When N on O's site next to Nb on Hf's site in monoclinic HfO2 in P21/c (charge -1, spin 1/2, on the O site with 4 Hf at a mean 2.20 Å, about C1 symmetry, nucleus: Nb with 6 O at 2.05 to 2.26 Å and 1 N at 2.12 Å, part of the defect and with the most spin) is calculated with HSE06, the ∫(ρ↑ − ρ↓) dV over the atom's Voronoi cell is 0.760 electrons, the integrated s spin density inside the atomic PAW sphere is 0.005 electrons, the local p-channel spin population (PAW-sphere projection) is 0.007 electrons and the d-orbital spin population in the atom's PAW sphere is 0.741 electrons. When the band of the O-H stretch of hydrogen-bonded OH bonded to Si (one mode per cell) at the reacting site before the step O-HfCl3* + MeNH2 → O-HfCl2(NHMe)* + HCl (earlier: HfCl4 binds at O-H and loses Cl as HCl) on OH-terminated α-cristobalite SiO₂(101) with 4.9 single Si-OH groups per nm² (1.6 nm² cell) is calculated with PBEsol (remark: such values missed their lab check in r2SCAN+rVV10), the harmonic wavenumber is 3441 cm^-1.